Calculated properties

Q: What does DFT-r2SCAN give for substitutional P on Si sites at the (114)[1-10] symmetric tilt grain boundary of C11b-MoSi2 (one solute per 0.81 nm² of GB, occupying the most loosely packed Si site) (remark: not checked against measurements)?
A: The segregation energy relative to a substitutional site in bulk MoSi2 (negative = favorable segregation) is -0.36 eV.